Simulation summary

According to r2SCAN+D3(BJ)-ATM, In3Ga2P2As3(010) surface (Cm) (8.2 Å thick) has an E_vac − E_VBM of 5.27 eV.
According to r2SCAN+D3(BJ), Ca2GeP2(100) surface (Cmc21) (7.6 Å thick) has an E_vac − E_VBM of 3.32 eV.